compound & symmetry & case & theory & result & measured \\
\hline
tetragonal intermetallic CrCoPt2 & No. 123 & - & r2SCAN meta-GGA & incompressibility 197 GPa & - \\
K2NiF4-type Ca2SiO4 & I4/mmm & - & HSE06 hybrid DFT & calculated min. direct gap 6.96 eV & - \\
orthorhombic intermetallic HfGa & No. 57 & - & r2SCAN meta-GGA & shear modulus 83 GPa; Young's modulus of elasticity 206 GPa & - \\
monoclinic lanthanum neodymium gallium oxide (LaNd3Ga4O12) & No. 6 & (001) surface plane & r2SCAN meta-GGA & E_surf 1.40 J/m2 & - \\
triclinic strontium niobium oxide (Sr22Nb10O47) & No. 1 & - & r2SCAN meta-GGA & crystallographic density Dx 5.08 g/cc; signed distance to the hull of all other phases (positive above) 36 meV/atom; cohesive energy Ec 6.14 eV atom⁻¹ & - \\
tetragonal ordered MgSe0.2S0.8 & No. 139 & - & r2SCAN meta-GGA & formation energy -1.62 eV atom⁻¹ & - \\
monoclinic yttrium copper telluride (YCuTe2) & No. 10 & (100) surface plane & the study of adsorption in HSE06+D4 (starting from r2SCAN's structures) & E_ads of CO (HSE06+D4) -0.55 eV & - \\
monoclinic Ag2CdSiTe2S2 & No. 5 & (310) surface plane & r2SCAN+rVV10 & E_surf 0.44 J/m2 & - \\
sillimanite (Al2SiO5) & - & - & r2SCAN meta-GGA & crystallographic density Dx 3.24 g/cc; signed distance to the hull of all other phases (positive above) -1 meV/atom; cohesive energy Ec 6.46 eV atom⁻¹ & density = 3.24 g/cm³ (sillimanite, calculated from unit cell) \\
Ti3SnO8 & P2/m & (20-1) surface & r2SCAN meta-GGA & r2SCAN-calculated energy of nondissociative adsorption of H2 -0.22 eV & - \\
rhombohedral magnesium palladium fluoride (MgPdF6) & No. 148 & - & PBE0 & calculated E_gap 5.06 eV & - \\
monoclinic barium zinc oxide (Ba2ZnO3) & No. 15 & element: O, temperature: 1200, vacancies: 2 & PET-MAD, by classical dynamics & log₁₀ D*(O) (value or upper bound, 1200 K, 2% O vacancies, uMLIP MD) -7.62 cm²/s; log σ_ion (or upper bound) for O from uMLIP MD at T = 1200 K and 2% O-site vacancy concentration -2.19 S/cm; Arrhenius activation energy of oxygen diffusivity with 2% of oxygen sites unoccupied from MD simulations using a foundation potential 1.05 eV & - \\
rhombohedral ordered Sr0.8Ca0.2O & No. 166 & - & the study of doping limits (r2SCAN, against HSE06's band edges) & p-type doping limit relative to the valence band maximum 0.23 eV; CBM energy minus n-type Fermi-level pinning energy -0.25 eV & - \\
tetragonal holmium beryllium sulfide (Ho5BeS4) & No. 87 & - & r2SCAN+rVV10 & shear modulus 61 GPa; Young's modulus of elasticity 151 GPa & - \\
orthorhombic sodium thallium barium oxide (NaTlBaO3) & No. 63 & - & r2SCAN meta-GGA & formation energy -1.59 eV atom⁻¹ & - \\
rhombohedral lead zinc titanium oxide (PbZn15Ti16O48) & No. 146 & - & HSEsol & magnetization M 0.00 μB/atom & - \\
monoclinic Cu2MgSiSe3S & No. 8 & - & r2SCANh & volume 21.0 A^3/atom & - \\
tetragonal MgZnSi2P4 & No. 82 & - & HSE06 hybrid DFT & formation energy -0.43 eV atom⁻¹ & - \\
AgCu2TaSe4 & P-42m & - & r2SCAN meta-GGA & formation energy -0.57 eV atom⁻¹ & - \\
orthorhombic tantalum germanide (TaGe) & No. 62 & - & r2SCAN meta-GGA & crystallographic density Dx 12.71 g/cc; signed distance to the hull of all other phases (positive above) 264 meV/atom; cohesive energy Ec 5.95 eV atom⁻¹; density of states at the Fermi energy 0.67 per eV per atom & - \\
cubic iron aluminum silicide (Fe2Al3Si) & No. 227 & - & r2SCAN meta-GGA & highest magnetic moment on any atom 1.27 μ_B; Js 0.00 T; magnitude of the spin polarisation P at the Fermi energy 0.00 %; energetic preference for ferromagnetism over the lowest-lying alternative ordering -39 meV per magnetic atom & - \\
BaNb4O11 & P6322 & (11-21) surface & r2SCAN meta-GGA & E_surf 0.85 J/m2 & - \\
RuB & P-6m2 & (10-11) surface & r2SCAN meta-GGA & E_surf 3.00 J/m2 & - \\
CaMgGe3O8 & R-3m & (0001) surface & r2SCAN meta-GGA & valence band maximum below the vacuum level 4.53 eV & - \\
monoclinic Sr2MgTeO6 & No. 12 & (110) surface plane & r2SCAN+rVV10 & E_surf 1.56 J/m2 & - \\
tetragonal intermetallic TiPd7Pb2 & No. 139 & - & r2SCAN meta-GGA & incompressibility 132 GPa & - \\
hexagonal Ba3Sr3Sb2N2 & No. 194 & - & r2SCAN meta-GGA & volume 30.5 A^3/atom & - \\
Fe2TeO6 & P42/mnm & - & r2SCAN meta-GGA & elongation of the Wulff shape 1.37; flatness of the crystal's equilibrium form 1; weighted surface energy of the Wulff shape 1.15 J/m2; energy of formation for a particle 5 nanometres in size -1.326 eV atom⁻¹; sphericity Ψ of the equilibrium particle shape 0.93; contribution of {001} to the surface area of the equilibrium crystal shape (ECS) 3.3 % & - \\
Zr2GeAsTe2 & P-4m2 & - & r2SCAN+rVV10 & shear modulus 36 GPa; Young's modulus of elasticity 86 GPa & - \\
tetragonal copper zinc gallium selenide (CuZnGaSe3) & No. 122 & - & r2SCAN meta-GGA & incompressibility 68 GPa & - \\
orthorhombic lutetium iridium boride (Lu2Ir3B6) & No. 65 & - & r2SCAN meta-GGA & magnetization M 0.00 μB/atom & - \\
MgBe35(CN2)36 & I-42m & - & r2SCAN meta-GGA & crystallographic density Dx 2.15 g/cc; signed distance to the hull of all other phases (positive above) 59 meV/atom; cohesive energy Ec 5.77 eV atom⁻¹ & - \\